First-principles data

In experiments on unstrained BaTiO3 (tetragonal, P4mm), the smallest direct gap is 3.13 eV (single crystal, 298 K, from k^2 extrapolation, optical absorption edge).
Q: What does GW (G0W0 from PBE) give for tetragonal BaTiO3 in #99 ([110] axis strained uniaxially by -1.2%)?
A: The calculated smallest direct gap is 3.701 eV.

Q: What does DFT-PBEsol give for Pb2Si3O8 in #12?
A: The electron effective mass is 1.04 electron masses.

Q: What does revTPSS give for NaSr2Ca2B3N6 in Fmmm?
A: The volume is 14 Å³ per atom.

Q: What does mBEEF give for MgCd8 in #139?
A: The calculated band gap is 0.0 eV.